compound & symmetry & system & theory & remark & result \\
\hline
AlN & - & substitutional palladium impurity at the aluminum site & G0W0@r2SCAN + r2SCAN relaxation energies & less sure for a partly filled d or f shell; an unsure finite-size correction; the host's gap may be too narrow; not converged with the cell's size; not checked against measurements & (2-/3-) level relative to the valence band maximum 4.83 eV \\
amorphous SiO₂ terminated by -OSi(CH₃)₃ at 2.1 nm⁻² and -OH at 2.1 nm⁻² & - & etch step (*O)3Si(OSi(CH3)3) + HF(g) → (*O)3SiF + Si(CH3)3(OH)(g) (HF replacing OSi(CH3)3), at the Si that starts bonded to O at 1.59, O at 1.61, O at 1.65 and O at 1.65 Å, whose 1.59 Å bond breaks, 1.45 nm² cell & r2SCAN+rVV10 & one patch of a glass that a learned potential made; one site of one small amorphous model & ZPE correction to the activation energy from the adsorbed state -0.07 eV; transition-state ZPVE relative to that of the separated reactants 0.02 eV; zero-point energy term in the adsorption energy of the pre-reaction complex 0.09 eV; zero-point energy correction to the reaction energy from separated reactants to separated products 0.02 eV \\
cubic CdTe & F4̄3m & Cu interstitial at the (111) CTB, a rotation twin, charge +1 & HSE06 on r2SCAN geometries & not checked against measurements & minimum segregation energy over sites in the planar fault, for the side of the polar fault on which the defect has the lower energy, negative if bound to the fault -0.013 eV \\
reaction [Ga(C₂HO₄)(H₂O)₅]²⁺ ⇌ [Ga(C₂O₄)(H₂O)₄]⁺ + H₂O + H⁺ in aqueous solution & - & ligand, in any protonation state: oxalate & ωB97M-V/C-PCM//B3LYP-D4 with no outer waters and a literature proton hydration energy & the same calculation in ωB97M-V/SMD missed its lab check & acid ionization constant (pK_a) at 25 °C -11.4 \\
3C-SiC & F-43m & N on C's site, charge +1, no free-carrier scattering, 1e20 defects/cm³ & PBEsol (partly with r2SCAN force constants) + T-matrix and Boltzmann transport & the same calculation in r2SCAN missed its lab check on dopants that give free carriers; the defect's scattering is probably a little low; the change in the bonds probably reaches beyond the atoms calculated & phonon thermal conductivity k_ph at 300 K for a Casimir length of 20 nm 36.7 W m-1 K-1; phonon thermal conductivity k_ph at 300 K for a Casimir length of 100 nm 109 W m-1 K-1; phonon thermal conductivity k_ph at 300 K for a Casimir length of 1000 nm 265 W m-1 K-1 \\
Si₄₀C₄₄H₆₀ model of a-SiC:H at 42 at% H & - & reaction Si-CH3 + HF → Si-F + CH4 of one molecule with one Si-CH3 bond, at one 1.89 Å bond picked for a low product, with the attacked Si bonded to 4 C, and the leaving C to 3 H and 1 Si at angles of 104°, 109° and 122° to the bond & PBE0-D3(BJ) on r2SCAN+rVV10 geometries & the glass is a bond-switching model & calculated Γ-point band gap of the cell before the molecule is introduced 4.32 eV; calculated Γ–Γ gap of the periodic cell at the reactant-complex geometry 4.32 eV; calculated Γ-point band gap of the cell at the transition state 4.27 eV; calculated product-state energy gap of the cell at the Gamma point 4.32 eV \\
CH3N adsorbed on Mo(110) & - & - & rev-vdW-DF2 & - & closest N(ads)–Mo(surf) contact 2.08 Å; adsorbate C–H bond length 1.10 Å; adsorbate C–N bond length 1.47 Å \\
antipolar orthorhombic (Pbca) ZrO2 with Ge on 9.38% of the cation sites & - & stress-free, one quasi-random Zr29Ge3O64 cell & r2SCAN+rVV10 & not checked against measurements & min(a_pc, b_pc, c_pc) 5.011 Å; intermediate edge length of the pseudocubic cell 5.072 Å; length of the longest pseudocubic cell edge 5.225 Å \\
reconstructed clean β-Ga₂O₃(010) surface after adsorption of 2.9 HCl molecules per nm² & - & 1.37 nm² cell & r2SCAN+rVV10 & - & average Bader charge on added H atoms coordinated to 1 O 0.62 e; mean H-O bond distance for added H coordinated to 1 O 0.964 Å \\
W & Im-3m & interstitial He, most stable site, He next to 4 W, He taken from He gas & PBEsol on rescaled r2SCAN geometries & not checked against measurements & heat of solution without zero-point correction 6.15 eV; ZPE-corrected solution energy (ZPE from r2SCAN) 6.24 eV \\
appearance of F⁺ from gaseous CoOF₂ under electron impact (co-products: CoOF + 2 e⁻) & - & - & r2SCAN-D4//ωB97X-D3(BJ) & not checked against measurements & thermochemical threshold at 0 K 20.85 eV \\
ion-pair production in the gas phase (e + TeHI → TeI⁺ + H⁻ + e) & - & - & PBE0-D3(BJ)//ωB97X-D3(BJ) & not checked against measurements & thermochemical threshold at 0 K 10.23 eV \\
wurtzite Ga₀.₇₅Sc₀.₂₅N doped with 16.7% B on the cation sites & - & stress-free, one quasi-random Ga28Sc12B8N48 cell, single domain & LDA & the same calculation in r2SCAN+rVV10 missed its lab check & d33 9.8 pm/V; d31 -4.2 pm/V; d15 -3.2 pm/V; effective piezoelectric coefficient d33,f of a clamped film along c 5.75 pm/V \\
bare (111) face of copper & - & dicarbonyl(methylcyclopentadienyl)(nitrosyl)molybdenum adsorbed, 0.88 nm² cell & rev-vdW-DF2//r2SCAN+rVV10 & this method missed its lab check on desorption & molecular ΔE_ads (negative for binding) -0.74 eV \\
CF2 adsorbed on bare Ru(0001) & - & coverage 0.99 per nm², intact & r2SCAN+rVV10 & - & surface distortion energy 0.13 eV; deformation energy of the adsorbate 0.28 eV; interaction energy (E_int) of the distorted fragments, adsorbate and surface -3.31 eV; adsorption energy contribution from nonlocal vdW correlation -0.25 eV; change in zero-point energy upon adsorption 0.05 eV; highest-frequency harmonic mode of the adsorbate 1054 cm⁻¹ \\
a-HfO₂ with an OH site density of 6.7 sites/nm² & - & reaction C5HF6O2* + H* → Hhfac at a full inhibitor layer of hexafluoroacetylacetone (enol) (bound by Hhfac + OH* → C5HO2F6* + H2O; 2.5 per nm²), 1.19 nm² cell & optB88-vdW//r2SCAN+rVV10 & r2SCAN+rVV10 missed its lab check on layers' densities and losses; one patch of a glass that a learned potential made & activation barrier 1.61 eV; energy of reaction to the adsorbed products 1.59 eV; ΔE_rxn to the separated products 2.41 eV; energy cost of desorbing the volatile by-product 0.82 eV \\
iPrOH adsorbed on Si(110), with one H on each top Si atom & - & coverage 0.80 per nm², intact & ωB97M-V//r2SCAN+rVV10 & not checked against measurements & adsorption energy (negative if bound) -0.34 eV \\
gas-phase reaction ZnCl(NHEt) → ZnCl(NH2) + C2H4 & - & - & transition-state theory on CCSD(T)//PBE0-D3(BJ) & not checked against measurements & log10 k_uni (s⁻¹) in the high-pressure limit at 200 °C -17.2; log10 k_uni (s⁻¹) in the high-pressure limit at 300 °C -11.9; log10 k_uni (s⁻¹) in the high-pressure limit at 400 °C -8.1 \\
bare α-Al2O3(0001) & - & C atom (bonded to N and 3 C; C-N 1.50 Å, C-C 1.52 to 1.53 Å) of intact adsorbed W(NtBu)2(NMe2)2, coverage 0.73 per nm² & r2SCAN on r2SCAN+rVV10 geometries & - & ground-state q_Bader(C) 0.37 e; Q_Bader of C (final state, incl. core-hole charge) -0.70 e; change in adsorbate Bader electron population from the ground state to the core-hole state (overestimates electron transfer) 0.15 \\
CH₃CH(CH₃)OH on Rh(111) & - & - & optB88-vdW//rev-vdW-DF2 & the same calculation in rev-vdW-DF2 missed its lab check & adsorption energy E_ads (negative = bound) -0.90 eV; formation energy referenced to gas-phase CH₄, H₂O and H₂ 1.22 eV \\
amorphous InGaZnO4 (cooled at 3 K/ps) & - & O atom (bonded to 1 In and 1 Ga at 1.77 to 2.01 Å), defect-free, quenched sample 7 & HSE06 on r2SCAN geometries & such values missed their lab check; a learned potential made the glass & C_Q(¹⁷O) 5.10 MHz \\
bond cleavage in isolated H₃PO₄⁻ giving PO(OH)₂⁻ + OH & - & parent molecule: phosphoric acid & ωB97M-V//ωB97X-D3(BJ) & not checked against measurements; the ion is at best metastable & energy change on dissociation at 0 K 2.57 eV \\
gaseous Si(nBu)Cl2 & - & name: butyldichlorosilicon & ωB97M-V//ωB97X-D3(BJ) & - & √⟨r²⟩ of the orbital emptied upon vertical ionization 1.9 Å \\
reaction CF₃CH=CHCF₃(g) + e⁻ → CF₃CHCCF₃(g) + H⁺(g) + 2e⁻ & - & parent molecule: (E)-1,1,1,4,4,4-hexafluoro-2-butene & B2GP-PLYP-D3(BJ)//ωB97X-D3(BJ) & this method's mean absolute error is over its lab check's limit & thermochemical threshold at 0 K 18.45 eV \\